Computed values

[DFT-r2SCAN] Sn2Zn2Sc [Cmcm]: plasma frequency = 4.63 eV, rms Fermi velocity = 7.77 ×10⁵ m/s, resistivity times mean free path = 19.0 ×10⁻¹⁶ Ω m², lowest plasma frequency = 3.55 eV, highest plasma frequency = 5.26 eV, resistivity times mean free path along best axis = 14.9 ×10⁻¹⁶ Ω m²
[r2SCAN+U+rVV10] MnGeO2Br [P2_1/m]: hole mass (along b) = 2.9 m_e, hole mass (at 3° from the normal to the ab plane) = 6.5 m_e, hole mass (at 3° from a) = 8.1 m_e
[r2SCAN+rVV10] C9H14N2O2S2 [P-1]: elastic constant (C24) = -2.2 GPa, elastic constant (C25) = -1.0 GPa, elastic constant (C26) = 0.7 GPa, elastic constant (C34) = 6.0 GPa, elastic constant (C35) = 0.7 GPa, elastic constant (C36) = 1.0 GPa
[DFT-r2SCAN] In5CuCa [P4/mmm]: shear modulus = 14.9 GPa, Young's modulus = 40.8 GPa, Poisson ratio = 0.37, density = 6.81 g/cm³, hydrostatic bulk modulus = 51.6 GPa, universal anisotropy index = 1.9